{"compound": "β-Si₃N₄(0001) surface with 6.0 NH₂ and 6.0 NH groups per nm²", "system": "surface N atom (bonded to H and Si, and to W of the adsorbate; accepting an H bond from N, donating an H bond to N; level with the adsorbate-free surface's top heavy atom) beside the adsorbed product of the step N-W(NtBu)2(NMe2)* + NH3 → N-W(NtBu)2(NH2)* + HNMe2 (earlier: W(NtBu)2(NMe2)2 binds at N-H and loses NMe2 as HNMe2), coverage 0.67 × 10¹⁴ cm⁻²", "method": "HSE06 ΔSCF on r2SCAN+rVV10 geometries", "remark": "its lab check passed, but had no case like this; the product may have lower forms", "binding energy Eb of the nitrogen 1s level with respect to the vacuum level of the surface without adsorbates (calibrated to one measured line) [eV]": 401.05, "N 1s relative binding energy (substrate line set to zero) [eV]": 0.61}
{"compound": "OH-terminated amorphous HfO₂ (6.7 OH nm⁻²)", "system": "N atom (in C4H12HfN2; bonded to 2 C and Hf) of the adsorbed product of the step O-H* + O-Hf(NMe2)3* → (O)2Hf(NMe2)2* + HNMe2 (earlier: Hf(NMe2)4 binds at O-H and loses NMe2 as HNMe2), coverage 0.84 × 10¹⁴ cm⁻²", "method": "r2SCAN ΔSCF on r2SCAN+rVV10 geometries", "remark": "its lab check passed, but had no case like this; one small patch, and a learned potential made the glass; the product may have lower forms", "binding energy Eb of the nitrogen 1s level with respect to the vacuum level of the surface without adsorbates (calibrated to one measured line) [eV]": 402.05}